Computed values

the TiO2(101) [I4_1/amd]/MgTi2O5(001) interface was studied in r2SCAN+rVV10, where its work of interfacial separation equals 1.33 J/m², its shortest nearest-neighbour distance across the interface equals 1.96 angstrom and its dipole potential step across the interface equals 2.22 eV.
Within r2SCAN+rVV10, R-3m RbSmS2(0001) on P-3m1 MgI2(0001) is found to have a work of interfacial separation of 0.149 J/m², a shortest nearest-neighbour distance across the interface of 3.85 angstrom and a dipole potential step across the interface of -0.511 eV.
the rhombohedral MoS2(0001)/ZnO(0001)A interface was studied in r2SCAN+rVV10, where its work of interfacial separation equals 0.606 J/m², its shortest nearest-neighbour distance across the interface equals 2.60 angstrom and its dipole potential step across the interface equals -0.198 eV.
Within r2SCAN+rVV10, the BiOF(001)/cubic CdSe(100) interface is found to have a work of interfacial separation of 0.454 J/m², a shortest nearest-neighbour distance across the interface of 2.35 angstrom and a dipole potential step across the interface of -0.615 eV.
Within r2SCAN+rVV10, the TiH2(112)/AgGaTe2(110) interface (remark: this method failed a lab check: work of separation) is found to have a work of interfacial separation of 1.19 J/m².
Within r2SCAN+rVV10 with HSE06 band edges, a MgWO4(110)/BaZnF4(010) stack is found to have a band offset VBM(MgWO4) − VBM(BaZnF4) of 1.69 eV and a band offset CBM(MgWO4) − CBM(BaZnF4) of -0.663 eV.
the ZrSe2(0001)/WSe2(0001) interface was studied in r2SCAN+rVV10, where its work of interfacial separation equals 0.290 J/m², its shortest nearest-neighbour distance across the interface equals 3.55 angstrom and its dipole potential step across the interface equals 0.296 eV.
Within r2SCAN+rVV10, the TaB(111)/Ti5Si3(10-11) interface is found to have a work of interfacial separation of 4.59 J/m², a shortest nearest-neighbour distance across the interface of 2.15 angstrom and a contact potential of 0.846 eV.